First-principles data

| compound | space group | case | method | result |
|---|---|---|---|---|
| InRa$_2$Se$_5$Tm | Cmc2$_1$ | - | r2SCAN+rVV10 | volume 31 A^3/atom |
| AsBeGeP | Cc | - | DFT-HSE06 | theoretical bandgap 1.4 eV |
| CrO$_4$V-III | - | - | r2SCAN+rVV10 | shear modulus 64 GPa; Young's modulus E 160 GPa |
| Ba$_3$Ge$_2$S$_7$ | P2$_1$/c | potassium replacing barium | r2SCAN+rVV10, against HSE06's band edges | deepest defect level measured from the nearest band edge 0.75 eV; defect donor level below the conduction band edge 2.77 eV; acceptor transition level relative to the valence band maximum 0.75 eV |